{"compound": "TcRh3", "space_group": "P63/mmc", "method": "r2SCAN", "magnetic moment [μB per atom]": 0.00}
{"compound": "Sr2Co4GaSi3", "space_group": "P4mm", "method": "r2SCAN", "remark": "the magnetic order is undecided", "magnetic moment [μB per atom]": 0.00}
{"compound": "AgAlGeSe4", "space_group": "I-4", "method": "r2SCAN", "density [g/cm³]": 4.88, "energy above competing phases [meV/atom]": -1, "cohesive energy [eV/atom]": 3.48}
{"compound": "MgIn", "space_group": "P4/mmm", "method": "the RPA on formation and cohesion (on r²SCAN's orbitals)", "cohesive energy by the RPA [eV per atom]": 2.02}
{"compound": "KCu4P2", "space_group": "R-3m", "system": "no spin", "method": "r2SCAN", "shear modulus [GPa]": 31.2, "Young's modulus [GPa]": 81.5}
{"compound": "ZrTe", "space_group": "P-6m2", "system": "(11-20) surface", "method": "r2SCAN", "work function [eV]": 3.65}
{"compound": "SrAlSiN3", "space_group": "Cc", "method": "diffusion Monte Carlo on cohesion (with LDA's fixed nodes, against r²SCAN)", "correction by diffusion Monte Carlo to the cohesive energy [eV per atom]": 0.01}
{"compound": "(111) V3Si2O8 surface", "space_group": "Cmce", "method": "r2SCAN", "surface energy [J/m²]": 1.65}
{"compound": "1T-ZrTe2", "space_group": "P-3m1", "method": "r²SCAN+rVV10", "density [g/cm³]": 6.17, "energy above competing phases [meV/atom]": -73, "cohesive energy [eV/atom]": 4.69, "states at Fermi level [per eV per atom]": 0.20, "measured": "density 6.38 g/cm³, cohesive energy 4.58 eV per atom (heats of formation)"}
{"compound": "(121) YMnAl surface", "space_group": "Imma", "method": "r2SCAN", "work function [eV]": 3.48}
{"compound": "MgNi4O8", "space_group": "R-3m", "method": "r²SCAN+DMFT at 600 K", "share of one kind of magnetic ion in the states at the poorer edge of the gap by DMFT [%]": 0.00}
{"compound": "(110) Sr3Ni4Zn4 surface", "space_group": "I-43m", "system": "spin-paired calculation", "method": "r2SCAN", "work function [eV]": 2.37}